First-principles data

Compound  Space group  Functional  Remark  Wulff area fraction of the main facet family [%]
Nb2WRe5N12  Amm2, #38  r²SCAN  48% if the elements aren't told apart  33